{"compound": "IrPd3Ni4Si8", "space_group": "Cm", "system": "neutral Pd interstitial, 32-atom cell, from the pure elements", "method": "LDA", "remark": "doubtful: it includes the strain energy of another functional's geometry", "energy of formation [eV]": -0.3}
{"compound": "orthorhombic Ga6NP5", "space_group": "C222", "method": "HISS", "calculated largest E_g near the Fermi energy [eV]": 2.055, "calculated energy separation between the highest filled and lowest empty states [eV]": 2.055}
{"compound": "Y2IrPt3Al4", "space_group": "P-4m2", "system": "Ga substituting for Al (site 1 of 3), 1 in 16", "method": "PBEsol", "electronic DOS in a window of about ±0.4 eV centered on the Fermi energy [states/eV per atom]": 0.541}
{"compound": "cubic Fr2AgSbCl6", "space_group": "Fm-3m", "system": "neutral chlorine monovacancy (VCl), 30-atom simulation cell", "method": "r²SCAN+D3(BJ)", "total spin magnetic moment of the cell [μ_B]": 1, "largest on-site spin moment [μ_B]": 0.371}
{"compound": "tetragonal FeCoSn4", "space_group": "I422", "system": "neutral tin antisite on the iron site (SnFe), 24 atoms per supercell, pure elements as reference", "method": "MACE-MPA-0 (machine-learned potential)", "energy of formation [eV]": 1.8}
{"compound": "monoclinic Sr3RuC4(010) surface", "space_group": "C2/m", "system": "7.5 Å slab", "method": "HSE06", "electronic DOS in a window of about ±0.2 eV centered on the Fermi energy [states/eV per atom]": 0.279}
{"compound": "monoclinic CsC2O2", "space_group": "C2/m", "method": "r²SCAN", "calculated largest E_g near the Fermi energy [eV]": 3.056, "calculated energy separation between the highest filled and lowest empty states [eV]": 3.056}
{"compound": "trigonal WVS2Se2", "space_group": "P3m1", "method": "rVV10", "electronic DOS in a window of about ±0.4 eV centered on the Fermi energy [states/eV per atom]": 0.282, "spin polarization near the Fermi level [%]": -34.80, "largest on-site spin moment [μ_B]": 0.808}
{"compound": "rhombohedral InSbTe2", "space_group": "R3m", "system": "arsenic-on-tellurium substitution (AsTe) (site 1 of 2), site fraction 1/14", "method": "r²SCAN", "remark": "doubtful", "substitution energy E_sub [eV]": 0.5}
{"compound": "LuScO3", "space_group": "P63/mmc", "system": "La substituting for Sc, 1 in 6", "method": "HSE06", "calculated largest E_g near the Fermi energy [eV]": 4.760, "calculated energy separation between the highest filled and lowest empty states [eV]": 4.760}
{"compound": "cubic Zr3GeO8", "space_group": "P-43m", "method": "PBEsol", "average electron effective mass [m_e]": 2.05}
{"compound": "hexagonal Au3Ag(0001) surface", "space_group": "P63/mmc", "system": "4.8 Å slab", "method": "HSE06", "remark": "doubtful", "E_vac − E_F [eV]": 5.2}